| crystal | case | theory | remark | result |
|---|---|---|---|---|
| Co(acac)3/SiH2Cl2 thermal ALD process for CoSi2 on Si-terminated CoSi2(111) | doses: 10 Pa for 2 s then 100 Pa for 10 s, with 5 s purges, acac: acetylacetonate | a mean-field microkinetic model on r²SCAN+rVV10//rev-vdW-DF2 (worse than guessing on published processes) | this model missed its lab check; growth from the precursor alone may be false; the model has no sink for the precursor's carbon, so any that stays limits growth; saturation is unsure, as dense layers rebuild the surface; no growth of CoSi2, with solid C favoured; that may be false, as this functional puts deposition too far uphill | net Co deposition per ALD cycle at 200 °C 0.00 atoms/nm²; net Si deposition per ALD cycle at 200 °C 0.00 atoms/nm²; net Co deposition per ALD cycle at 300 °C 0.00 atoms/nm²; net Si deposition per ALD cycle at 300 °C 0.00 atoms/nm² |
| thermal ALD of CoSi on Co/Si-terminated CoSi(100) from Co2(CO)8, then SiH3N(CH3)2 | doses: 10 Pa for 2 s then 100 Pa for 10 s, with 5 s purges | a mean-field microkinetic model on RPBE//rev-vdW-DF2 (worse than guessing on published processes) | this model missed its lab check; growth from the precursor alone may be false; the model has no sink for the precursor's carbon, so any that stays limits growth; saturation is unsure, as dense layers rebuild the surface; unlimited, CVD-like growth from an endless supply of gas, off the film's composition, with solid C favoured | net Co deposition per ALD cycle at 100 °C 0.16 atoms/nm²; net Si deposition per ALD cycle at 100 °C 0.32 atoms/nm²; net Co deposition per ALD cycle at 200 °C 620 atoms/nm²; net Si deposition per ALD cycle at 200 °C 1200 atoms/nm² |